DFT results

HSE06 run on Ni2 Si3 V1 (space group P-4m2), neutral carbon interstitial (C_i), 24-atom supercell finished: DOS near E_F (about ±0.4 eV) = 0.333 states/eV per atom
PET-OMAD-S (machine-learned potential) run on Hf3 N1 Ti1 (space group Amm2) finished: formation enthalpy = -0.78 eV/atom
r²SCAN+D3(BJ) run on S3 Se2 Te1 Zr3 (space group P3m1) (remark: doubtful) finished: DOS near E_F (about ±0.4 eV) = 0.208 states/eV per atom
r²SCAN+SOC run on fluorite-type PtSn2, lutetium at the tin position (Lu_Sn), 1/16 substitution finished: DOS near E_F (about ±0.4 eV) = 0.322 states/eV per atom
HSE06 run on C3 Cr2 N1 Ti2 (space group R-3m), neutral titanium antisite on the chromium site (Ti_Cr), 32-atom supercell finished: DOS near E_F (about ±0.4 eV) = 0.259 states/eV per atom
PBEsol run on Mo2WMn6Si3 (space group C2/m) finished: volume = 11.8 Å³/atom
vdW-DF3-opt2 run on Re2 S1 Se2 Te1 (space group P-1), two-dimensional crystal, 2 ML finished: ionization potential (IP) = 5.24 eV
HISS run on MnC2O6 (space group R-3), sheet, 2 layers finished: EA = 5.89 eV
DD-r²SCANH run on Sr2HfZrO6 (space group P4/m) finished: computed energy gap = 5.92 eV
LDA run on Hf1 O8 Si2 Ti1 (space group Imm2) finished: computed energy gap = 1.81 eV
r2SCAN run on B4 Co4 Fe3 Ni1 (space group Amm2), zinc at the iron position (Zn_Fe) (next to 4 B, 6 Co, 4 Fe and 1 Ni), 1/9 substitution finished: DOS near E_F (about ±0.4 eV) = 0.591 states/eV per atom, spin polarization ratio near the Fermi energy = -55.95 %, net spin magnetic moment per cell = 34.78 μB, maximum local spin moment = 2.643 μB
WC run on Ag3 Br2 Cl2 (space group P-1), iodine at the bromine position (I_Br), 1/10 substitution (remark: doubtful: it includes the strain energy of another functional's geometry) finished: ΔE_sub = 0.16 eV
rev-vdW-DF2 run on Mn1 Ni1 S2 Se2 (space group Cm) finished: formation enthalpy = -0.44 eV/atom
EAM (force field) run on Au2 Cu1 (space group P-62m), (10-10) surface, film 13.0 angstroms in thickness finished: surface energy = 1.33 J/m2
HSE06 run on Cl6 Hg1 K2 Mn1 (space group P-1), (110) surface, film 14.4 angstroms in thickness (remark: not the ground state) finished: magnetic moment = 0.50 μB/atom
BEEF-vdW run on Hf3 Pb1 (space group Pm-3m) finished: Voigt-Reuss-Hill Poisson ratio ν_VRH = 0.319, polycrystalline longitudinal sound velocity = 3.445 km s⁻¹, v_t (polycrystal) = 1.776 km s⁻¹, θ_D^el = 209.6 K
r2SCAN run on HfV3Al2C2 (space group P3m1), Ti substituting for V (site 3 of 3), 1 in 12 finished: ΔE_sub = -0.44 eV
vdW-DF2 run on CrVO4-type PVO4 (space group Cmcm), tin at the phosphorus position (Sn_P), 1/6 substitution (remark: not the ground state) finished: net spin magnetic moment per cell = 11 μB, maximum local spin moment = 1.817 μB
OFR2 run on Ru6 V1 W1 (space group P-6m2), neutral tungsten antisite on the ruthenium site (W_Ru) (site 2 of 2), 24-atom supercell finished: DOS near E_F (about ±0.4 eV) = 0.997 states/eV per atom
PBEsol run on Cu1 Fe1 Pt1 (space group Imm2), (100) surface, film 4.0 angstroms in thickness finished: surface energy = 2.31 J/m2
PBEsol run on Tl5BiTe4 (space group C2/m), (100) surface, 9.6 Å film finished: surface energy = 0.16 J/m2
r2SCAN run on Bi1 Ru8 Sb1 Y6 (space group P2/m) finished: volumetric mass density = 9.218 g/cm3, mean nearest-neighbour distance = 2.809 Å, cell parameter a = 8.184 Å, b-axis lattice constant = 4.748 Å, c = 8.229 Å, β (conventional cell) = 109.5 deg
r2SCAN run on Ca2Pt4Al3Si (space group P-4m2), Sn substituting for Al (5-fold site), 1 in 12 finished: cell parameter a = 4.179 Å, c = 10.54 Å, mean dopant–neighbour distance over the 5 closest atoms = 2.656 Å, ΔV/V (per-atom volumes) = 1.238 %
HISS run on Ni4 Sn2 Y1 Zn1 (space group R-3m), (11-20) surface, film 8.4 angstroms in thickness finished: computed energy gap = 0.00 eV